DFT results

When LaLu2Y3Bi6 (C2/m) is calculated with PBEsol, the aggregate compressional wave velocity VP is 3.341 km/s, the S-wave velocity of the polycrystalline material is 1.883 km/s and the θD from the mean sound velocity is 199.2 K.
We ran PBEsol on AgNa₂YCl₆ (R3) (remark: without LO-TO splitting) and found that its top zone-centre optical mode is 271 1/cm.
We ran GW (G0W0 from PBEsol) on Hf₂S (P6₃/mmc) ((0001) plane strained biaxially by -1.5%) and found that its computed bandgap is 0.0 eV.
When BaCa₂P₂ (P3̄m1) is calculated with HSE06, the computed bandgap is 2.2 eV.
When CdSiBi₂ (I4̄2d) (+2% strain along [100], no Poisson relaxation) is calculated with LDA, the ΔE vs. the undeformed cell is 2.530 meV atom⁻¹ and the longitudinal stress in uniaxial tension (+) or compression (−) is 1.263 GPa.
When ScHf₂N₃ (P3̄m1) is calculated with r2SCAN, the c-axis resistivity–mean free path product is 11.70 10⁻¹⁶ Ω m².
When MgGeP₂O₈ (C2/m) is calculated with PBEsol (remark: doubtful), the directionally averaged hole effective mass (harmonic mean) is 1.823 m₀.
We ran r2SCAN on Fr2NaGaF6 (Fm-3m) (on the lattice of Fr2NaInF6) (remark: without LO-TO splitting) and found that its top zone-centre optical mode is 472 1/cm.
We ran r2SCAN on CsRbNaAlH₆ (F4̄3m) ((001) plane strained biaxially by -1%) (remark: without LO-TO splitting) and found that its top zone-centre optical mode is 1477 1/cm.
We ran optB88-vdW on AuF₂ (Cmce) and found that its electronic density of states near the Fermi level (within about 0.2 eV) is 0.516 states/eV per atom.
When Ni₂Ge (P6₃/mmc) (+2% (0001) biaxial strain, out-of-plane dimension fixed) is calculated with r2SCAN (remark: without LO-TO splitting), the top zone-centre optical mode is 264 1/cm.
When CdBiS₂Br (C2/m) is calculated with PBEsol, the computed bandgap is 1.7 eV.